Computed values

Task: estimate the DFT-r2SCAN result for an O atom (bonded to 4 In; 3.54 Å from the defect) at an O vacancy (charge +2; the missing O was bonded to 2 In and 1 Ga; nearest metals In at 2.2 Å, In at 2.2 Å, Ga at 2.9 Å, In at 3.1 Å and Ga at 3.2 Å) in amorphous In-Ga oxide (In:Ga = 2:1) (remark: such values missed their lab check; a learned potential made the glass).
Answer: quadrupole coupling C_Q of ¹⁷O 3.04 MHz and field-gradient asymmetry η 0.41

Q: What does HSE06 on r²SCAN geometries give for an O atom (bonded to 1 In and 3 Zn; 3.43 Å from the defect) at an O vacancy holding one H (charge +1; as H on metal; the missing O was bonded to 3 In and 1 Zn; nearest metals In at 2.0 Å, Zn at 2.3 Å, In at 2.4 Å, In at 2.5 Å and Zn at 2.8 Å) in amorphous oxide with a metal composition of In:Ga:Zn = 2:1:3 (remark: such values missed their lab check; a learned potential made the glass)?
A: The quadrupole coupling C_Q of ¹⁷O is 2.73 MHz.

Task: estimate the DFT-r2SCAN result for an O atom (bonded to 1 In and 2 Ga; 3.44 Å from the defect) at an O vacancy (charge +2; the missing O was bonded to 1 In and 1 Ga; nearest metals In at 2.3 Å, Zn at 2.9 Å, Ga at 3.1 Å, In at 3.2 Å and In at 3.3 Å) in non-crystalline InGaZnO4 formed by cooling at 3 kelvin per picosecond (remark: such values missed their lab check; a learned potential made the glass; includes a lasting rearrangement of the glass).
Answer: quadrupole coupling C_Q of ¹⁷O -3.70 MHz and field-gradient asymmetry η 0.86

Task: estimate the DFT-r2SCAN result for an O atom (bonded to 2 Ga and 2 Zn; to 2 Ga and 1 Zn without the defect; 2.57 Å from the defect) at an O vacancy (charge +2; the missing O was bonded to 2 Ga and 1 Zn; nearest metals Ga at 2.0 Å, Ga at 2.3 Å, Zn at 2.5 Å, Ga at 3.1 Å and Ga at 3.4 Å) in amorphous Ga-Zn oxide (Ga:Zn = 2:1) (remark: such values missed their lab check; a learned potential made the glass; includes a lasting rearrangement of the glass; the sign means little, as η is near 1).
Answer: quadrupole coupling C_Q of ¹⁷O 2.91 MHz and field-gradient asymmetry η 0.92

Task: estimate the HSE06 on r²SCAN geometries result for an O atom (bonded to 3 Ga at 1.85 to 1.99 Å) in amorphous In-Ga-Zn oxide (In:Ga:Zn = 1:4:1) (defect-free, quenched sample 5) (remark: such values missed their lab check; a learned potential made the glass).
Answer: quadrupole coupling C_Q of ¹⁷O 4.93 MHz

Task: estimate the HSE06 on r²SCAN geometries result for an O atom (bonded to 1 Ga and 3 Zn at 1.82 to 2.40 Å) in amorphous gallium zinc oxide with an atomic Ga:Zn ratio of 1:2 (defect-free, quenched sample 4) (remark: such values missed their lab check; a learned potential made the glass).
Answer: quadrupole coupling C_Q of ¹⁷O 4.56 MHz

Q: What does DFT-r2SCAN give for an O atom (bonded to 2 In and 1 Ga; 2.61 Å from the defect) at an O vacancy holding one H (charge -1; as H on metal; the missing O was bonded to 1 In and 2 Ga; nearest metals Ga at 1.6 Å, In at 1.7 Å, Ga at 2.2 Å, Ga at 3.3 Å and In at 3.4 Å) in amorphous In-Ga oxide (In:Ga = 1:5) (remark: such values missed their lab check; a learned potential made the glass; metals trap two of the electrons, and in HSE06 such forms are almost never as stable as charge +1; includes a lasting rearrangement of the glass)?
A: The quadrupole coupling C_Q of ¹⁷O is 4.64 MHz and the field-gradient asymmetry η is 0.74.

Q: What does LAK on r²SCAN geometries give for an O atom (bonded to 2 In and 1 Ga; 3.08 Å from the defect) at interstitial H (charge -1; as a hydroxyl; nearest metals Ga at 2.3 Å, Ga at 2.5 Å, In at 2.5 Å, In at 3.2 Å and In at 3.2 Å) in amorphous In-Ga oxide (In:Ga = 1:1) (remark: such values missed their lab check; a learned potential made the glass; metals trap two of the electrons, and in HSE06 such forms are almost never as stable as charge +1; includes a lasting rearrangement of the glass)?
A: The quadrupole coupling C_Q of ¹⁷O is 5.31 MHz.

Task: estimate the HSE06 on r²SCAN geometries result for an O atom (bonded to 2 Ga and 1 Zn at 1.83 to 1.92 Å) (the lower in coupling of 2 such) in amorphous oxide with a metal composition of In:Ga:Zn = 1:3:2 (defect-free, quenched sample 8) (remark: such values missed their lab check; a learned potential made the glass).
Answer: quadrupole coupling C_Q of ¹⁷O 5.67 MHz

Q: What does LAK on r²SCAN geometries give for an O atom (neighbours In at 2.07 Å (which has 5 O), In at 2.07 Å (6 O), In at 2.26 Å (6 O), In at 2.48 Å (6 O); 2.74 Å from the defect) at an O vacancy (charge +2; the missing O was bonded to 1 In and 2 Zn; nearest metals In at 2.2 Å, Zn at 2.3 Å, Zn at 2.5 Å, In at 3.2 Å and In at 3.7 Å) in amorphous indium zinc oxide with an atomic In:Zn ratio of 5:1 (remark: such values missed their lab check; a learned potential made the glass)?
A: The quadrupole coupling C_Q of ¹⁷O is 3.22 MHz and the field-gradient asymmetry η is 0.60.

Task: estimate the HSE06 on r²SCAN geometries result for an O atom (bonded to 2 Ga and 1 Zn; 2.74 Å from the defect) at interstitial H (charge -1; as H on metal; nearest metals Zn at 1.6 Å, Zn at 1.7 Å, Ga at 3.2 Å, Ga at 3.2 Å and Ga at 3.5 Å) in amorphous gallium zinc oxide with an atomic Ga:Zn ratio of 1:1 (remark: such values missed their lab check; a learned potential made the glass; usually not the lowest form at this charge; includes a lasting rearrangement of the glass).
Answer: quadrupole coupling C_Q of ¹⁷O 5.50 MHz

Task: estimate the DFT-r2SCAN result for an O atom (bonded to 4 Zn at 1.93 to 2.07 Å) in amorphous indium zinc oxide with an atomic In:Zn ratio of 1:3 (defect-free, quenched sample 7) (remark: such values missed their lab check; a learned potential made the glass).
Answer: quadrupole coupling C_Q of ¹⁷O -1.39 MHz and field-gradient asymmetry η 0.49

Q: What does DFT-r2SCAN give for an O atom (bonded to 3 In and 1 Zn; 3.29 Å from the defect) at interstitial H (charge -1; as a hydroxyl; nearest metals Zn at 2.4 Å, In at 2.5 Å, Zn at 2.7 Å, In at 2.9 Å and In at 3.0 Å) in amorphous oxide with a metal composition of In:Ga:Zn = 2:1:2 (remark: such values missed their lab check; a learned potential made the glass; it may ionize in a larger cell; metals trap two of the electrons, and in HSE06 such forms are almost never as stable as charge +1)?
A: The quadrupole coupling C_Q of ¹⁷O is 2.25 MHz and the field-gradient asymmetry η is 0.65.

Task: estimate the HSE06 on r²SCAN geometries result for an O atom (bonded to 2 In and 1 Zn; 1.89 Å from the defect) at interstitial H (charge -1; as a hydroxyl; nearest metals In at 2.5 Å, In at 2.5 Å, Zn at 2.5 Å, In at 2.8 Å and In at 3.0 Å) in amorphous oxide with a metal composition of In:Ga:Zn = 4:1:1 (remark: such values missed their lab check; a learned potential made the glass; metals trap two of the electrons, and in HSE06 such forms are almost never as stable as charge +1; includes a lasting rearrangement of the glass).
Answer: quadrupole coupling C_Q of ¹⁷O 3.72 MHz

Q: What does HSE06 on r²SCAN geometries give for an O atom (bonded to 2 In and 2 Ga at 1.89 to 2.31 Å) in amorphous In-Ga-Zn oxide (In:Ga:Zn = 3:1:1) (defect-free, quenched sample 8) (remark: such values missed their lab check; a learned potential made the glass)?
A: The quadrupole coupling C_Q of ¹⁷O is 1.75 MHz.

Task: estimate the LAK on r²SCAN geometries result for an O atom (neighbours Ga at 1.78 Å (which has 4 O), Ga at 1.82 Å (4 O); 2.41 Å from the defect) at interstitial H (charge -1; as H on metal; nearest metals Ga at 1.6 Å, Ga at 1.8 Å, Ga at 2.8 Å, Ga at 2.9 Å and Ga at 3.0 Å) in amorphous Ga2O3 (a-Ga2O3) (remark: such values missed their lab check; a learned potential made the glass; usually not the lowest form at this charge).
Answer: quadrupole coupling C_Q of ¹⁷O -5.64 MHz and field-gradient asymmetry η 0.60

Task: estimate the DFT-r2SCAN result for an O atom (bonded to 3 Ga; 3.36 Å from the defect) at interstitial H (charge -1; as a hydroxyl; nearest metals Zn at 2.3 Å, Ga at 2.3 Å, Ga at 2.4 Å, Ga at 2.7 Å and Ga at 3.0 Å) in amorphous gallium zinc oxide with an atomic Ga:Zn ratio of 5:1 (remark: such values missed their lab check; a learned potential made the glass; metals trap two of the electrons; includes a lasting rearrangement of the glass).
Answer: quadrupole coupling C_Q of ¹⁷O 5.57 MHz and field-gradient asymmetry η 0.35

Task: estimate the DFT-r2SCAN result for an O atom (bonded to 4 Zn at 1.94 to 2.06 Å) in amorphous In-Zn oxide (In:Zn = 1:5) (defect-free, quenched sample 4) (remark: such values missed their lab check; a learned potential made the glass).
Answer: quadrupole coupling C_Q of ¹⁷O -1.64 MHz and field-gradient asymmetry η 0.63

Task: estimate the DFT-r2SCAN result for an O atom (bonded to 3 In and 1 Zn at 1.95 to 2.54 Å) in amorphous oxide with a metal composition of In:Ga:Zn = 3:2:1 (defect-free, quenched sample 3) (remark: such values missed their lab check; a learned potential made the glass).
Answer: quadrupole coupling C_Q of ¹⁷O 1.69 MHz and field-gradient asymmetry η 0.70

Task: estimate the HSE06 on r²SCAN geometries result for an O atom (bonded to 1 In and 2 Ga at 1.88 to 2.16 Å) in amorphous In-Ga-Zn oxide (In:Ga:Zn = 1:1:2) (defect-free, quenched sample 8) (remark: such values missed their lab check; a learned potential made the glass).
Answer: quadrupole coupling C_Q of ¹⁷O 6.77 MHz

Q: What does DFT-r2SCAN give for an O atom (bonded to 1 In and 3 Zn; 3.14 Å from the defect) at interstitial H (charge -1; as H on metal; nearest metals Zn at 1.6 Å, Zn at 1.7 Å, Zn at 3.2 Å, Zn at 3.2 Å and Zn at 3.2 Å) in amorphous In-Zn oxide (In:Zn = 1:2) (remark: such values missed their lab check; a learned potential made the glass; usually not the lowest form at this charge)?
A: The quadrupole coupling C_Q of ¹⁷O is -1.80 MHz and the field-gradient asymmetry η is 0.49.

Q: What does DFT-r2SCAN give for an O atom (bonded to 2 In and 1 Ga; 3.38 Å from the defect) at an O vacancy (charge +2; the missing O was bonded to 1 In, 1 Ga and 1 Zn; nearest metals Zn at 2.3 Å, In at 2.4 Å, Ga at 2.6 Å, In at 3.0 Å and In at 3.2 Å) in amorphous In-Ga-Zn oxide (In:Ga:Zn = 2:3:1) (remark: such values missed their lab check; a learned potential made the glass; includes a lasting rearrangement of the glass)?
A: The quadrupole coupling C_Q of ¹⁷O is 2.89 MHz and the field-gradient asymmetry η is 0.66.

Q: What does HSE06 on r²SCAN geometries give for an O atom (bonded to 3 In and 1 Ga at 2.08 to 2.29 Å) in amorphous In-Ga oxide (In:Ga = 3:1) (defect-free, quenched sample 5) (remark: such values missed their lab check; a learned potential made the glass)?
A: The quadrupole coupling C_Q of ¹⁷O is -3.10 MHz.

Task: estimate the HSE06 on r²SCAN geometries result for an O atom (bonded to 1 In and 3 Zn at 1.94 to 2.22 Å) in amorphous oxide with a metal composition of In:Ga:Zn = 5:1:6 (defect-free, quenched sample 5) (remark: such values missed their lab check; a learned potential made the glass).
Answer: quadrupole coupling C_Q of ¹⁷O 1.36 MHz